{"compound": "clean Si(001)-2×1", "system": "band of the Si-H stretch of SiH bonded to C and two Si (one mode per cell) at the reacting site after the step SiH4(g) → SiH3* + H* (at the two atoms of one dimer (bare Si and bare C)), 2.4 nm² cell", "method": "r²SCAN+rVV10", "remark": "the structure has an imaginary mode, so may not be a minimum; the product may have lower forms", "average bond length for the stretching mode [Å]": 1.490, "Cartesian force constant of the bonded pair projected onto the bond axis [eV/Å²]": 16.2}
{"compound": "α-cristobalite SiO2(101) with 4.9 single silanols per nm²", "system": "band of the O-Si stretch of SiH3 bonded to O (mixed with the Si-O stretch of O bonded to Hf and Si; symmetric Hf-O stretch of O bonded to Hf and Si; one mode per cell) at the reacting site after the step Hf-O-H* + SiH3(NiPr2) → Hf-O-SiH3* + HNiPr2 (earlier: HfCl4 binds at O-H and loses Cl as HCl, then H2O replaces the grafted group's Cl with OH, releasing HCl (three times)), 1.6 nm² cell", "method": "r²SCAN+rVV10", "remark": "the product may have lower forms", "average bond length for the stretching mode [Å]": 1.632, "Cartesian force constant of the bonded pair projected onto the bond axis [eV/Å²]": 25.6, "contribution of the assigned motion to the band [%]": 27}
{"compound": "NH2/NH-terminated β-Si3N4(0001) (6.0 NH2 nm⁻², 6.0 NH nm⁻²)", "system": "band of the symmetric N-C stretch of CH3 bonded to N (mixed with the rock of CH3 bonded to N; 2 modes per cell) at the reacting site after the step N-H* + HfCp(NMe2)3 → N-Hf(C5H5)(NMe2)2* + HNMe2, cell covering 1.5 square nanometres", "method": "rev-vdW-DF2", "remark": "the product may have lower forms", "average bond length for the stretching mode [Å]": 1.457}
{"compound": "amorphous Al2O3 with 7.2 OH per nm²", "system": "band of the O-H stretch of OH bonded to two Al (the 3rd highest in wavenumber of 3 such; one mode per cell), 1.1 nm² cell", "method": "r²SCAN+rVV10", "remark": "one small patch, and a learned potential made the glass", "average bond length for the stretching mode [Å]": 0.976, "Cartesian force constant of the bonded pair projected onto the bond axis [eV/Å²]": 42.9}
{"compound": "hydroxylated m-ZrO2(-111) surface at a bridging OH coverage of 4.5 nm⁻²", "system": "band of the antisymmetric Mo-O stretch of O bonded to Mo and Zr (2 modes per cell) at the reacting site after the step O-H* + MoO2Cl2 → O-MoO2Cl* + HCl, cell covering 1.3 square nanometres", "method": "PBEsol", "remark": "the product may have lower forms", "average bond length for the stretching mode [Å]": 1.778}
{"compound": "Si0.5Ge0.5(100)-(2×1):H (one H bonded to each dimer atom)", "system": "band of the Si-H stretch of SiH bonded to three Ge (mixed with the Si-H stretch of SiH bonded to two Ge and Si; one mode per cell), cell covering 1.2 square nanometres", "method": "r²SCAN+rVV10", "remark": "one random arrangement of the alloy", "average bond length for the stretching mode [Å]": 1.492, "Cartesian force constant of the bonded pair projected onto the bond axis [eV/Å²]": 16.3, "contribution of the assigned motion to the band [%]": 60}
{"compound": "HfO2(-111) (monoclinic, hydroxylated, terminal OH 2.3/nm², bridging OH 2.3/nm²)", "system": "band of the antisymmetric C-H stretch of CH3 bonded to C (2 modes per cell) at the reacting site after the step O-H* + ZnEt2 → O-ZnEt* + C2H6, cell covering 1.3 square nanometres", "method": "rev-vdW-DF2", "remark": "the product may have lower forms", "average bond length for the stretching mode [Å]": 1.105}
{"compound": "AlN(10-10) with all Al on-top sites singly occupied by NH2 and all N on-top sites by H", "system": "band of the antisymmetric N-H stretch of weakly hydrogen-bonded NH2 bonded to Al (6 modes per cell) at the reacting site before the step N-H* + HfCl4 → N-HfCl3* + HCl, cell covering 0.9 square nanometres", "method": "PBEsol", "average bond length for the stretching mode [Å]": 1.024}
{"compound": "dimerized Ge(100)-(2×1) slab with one Ge–OH and one Ge–H bond per dimer (all Ge–OH on the same side of the row)", "system": "band of the Ge-O stretch of OH bonded to Ge (one mode per cell) at the reacting site before the step O-H* + MoO2Cl2 → O-MoO2Cl* + HCl, cell covering 1.3 square nanometres", "method": "PBEsol", "average bond length for the stretching mode [Å]": 1.805}
{"compound": "bare (0001)-oriented Ru", "system": "band of the C-H stretch of CH3 bonded to Ru and Si (the highest in wavenumber of 3 such; 2 modes per cell) at the reacting site before the step Cl* + SiMe3* → SiMe3Cl (earlier: SiMe3Cl dissociates at its bond to Cl), cell covering 1.0 square nanometres", "method": "PBEsol", "average bond length for the stretching mode [Å]": 1.103}